Simulation summary

| formula | symmetry | system | functional | result | experiment |
|---|---|---|---|---|---|
| β-Sn3N4 | P63/m | C substituting for N (site 2 of 2), 1 in 16 | HSE06@PBE | theoretical maximum gap around the Fermi energy 1.357 eV; theoretical highest occupied to lowest unoccupied eigenvalue gap 1.357 eV; net μ_spin per cell 1 μ_B; largest atomic spin magnetic moment 0.244 μ_B | undoped Sn3N4 (γ, spinel, Fd-3m): band gap = 1.55 eV |
| ordered InGa0.5Al0.5O3 | P-6m2, no. 187 | Li_i^{×} center, supercell of 30 atoms | GGA-PBE | theoretical maximum gap around the Fermi energy 1.480 eV; theoretical highest occupied to lowest unoccupied eigenvalue gap 0.000 eV | - |
| MgZn5O6 | P3m1, no. 156 | - | r²SCAN | theoretical maximum gap around the Fermi energy 1.480 eV; theoretical highest occupied to lowest unoccupied eigenvalue gap 1.480 eV | - |
| K2NaCl3 | P-3m1, no. 164 | +1.5% biaxial strain in the (0001) plane ({111} of the parent cubic lattice) | PBE0 | theoretical maximum gap around the Fermi energy 7.144 eV; theoretical highest occupied to lowest unoccupied eigenvalue gap 7.144 eV | - |
| ordered CdTe0.5S0.5 | P-4m2, no. 115 | Te_i^{×} center, supercell of 32 atoms | GGA-PBE | theoretical maximum gap around the Fermi energy 0.439 eV; theoretical highest occupied to lowest unoccupied eigenvalue gap 0.439 eV | - |
| ZrSnSSe3 | Cm | Ta substituting for Zr (site 2 of 2), 1 in 6 | PBE+D3(BJ) | theoretical maximum gap around the Fermi energy 0.247 eV; theoretical highest occupied to lowest unoccupied eigenvalue gap 0.000 eV | - |
| ordered CdS0.5Se0.5 | P-4m2, no. 115 | biaxially strained by +3% in the (001) plane | HSE06@PBE | theoretical maximum gap around the Fermi energy 1.512 eV; theoretical highest occupied to lowest unoccupied eigenvalue gap 1.512 eV | - |
| SnSi2Ge3 | I-4m2, no. 119 | - | r²SCAN | theoretical maximum gap around the Fermi energy 0.432 eV; theoretical highest occupied to lowest unoccupied eigenvalue gap 0.432 eV | - |